Calculated properties

isolated slab with 8 metal-atom layers built from bulk ferroelectric Pca21 HfO2 in the (110) orientation, bulk P along [001], 1 surface oxygen per face per 36 Å² cell replaced, each by 2 fluorine atoms; r2SCAN+rVV10 (remark: not checked against measurements); surface energy per unit area (mean of both faces, relative to the crystal and free HF and H2O at 0 K): 0.62 J m⁻²; E − E_ref (ref.: bulk monoclinic P21/c with isolated HF and H2O at 0 K): 222.2 meV per cation; energy of the uncleaved crystal above the bulk monoclinic phase (space group P21/c): 44.8 meV per cation; ΔE_rxn per O exchanged for 2 F (clean-slab reference, HF consumed, H2O formed, negative if favored): -3.303 eV; absolute electrostatic potential energy difference between the vacuum regions on either side of the slab: 0.00 eV; change in ionization potential relative to the bare film (from the bulk VBM, averaged over both surfaces): 2.15 eV
isolated slab with 6 metal-atom layers built from bulk ferroelectric Pca21 Hf0.5Zr0.5O2 in the (010) orientation, polar axis along c, alternating Hf and Zr planes, 1 HCl adsorbed per 27 Å² surface cell on each side; PBEsol on r2SCAN+rVV10 geometries (remark: not checked against measurements); surface energy per unit area (mean of both faces, relative to the crystal and free HCl at 0 K): 0.63 J m⁻²; relative energy (references: bulk monoclinic P21/c and free HCl, 0 K): 230.4 meV per cation; energy of the uncleaved crystal above the bulk monoclinic phase (space group P21/c): 55.2 meV per cation; adsorption energy per HCl relative to the bare film (negative if favorable): -1.941 eV
freestanding ZrO2 membrane with (001) faces and 6 cation layers, derived from the monoclinic P21/c polymorph, adsorbate density 3 H2O/27 Å² on each face; r2SCAN on r2SCAN+rVV10 geometries (remark: the same calculation in r2SCAN+rVV10 missed its lab check); surface energy per unit area (mean of both faces, relative to the crystal and free H2O at 0 K): -0.47 J m⁻²; adsorption energy per H2O relative to the bare film (negative if favorable): -1.145 eV
freestanding (110)-oriented rutile TiO2 (P42/mnm) film 4 cation layers thick, 2×1 in-plane cell, uptake of 2 HF per face per 38 Å²; r2SCAN on r2SCAN+rVV10 geometries (remark: not checked against measurements); surface energy per unit area (mean of both faces, relative to the crystal and free HF at 0 K): -0.48 J m⁻²; adsorption energy per HF relative to the bare film (negative if favorable): -1.281 eV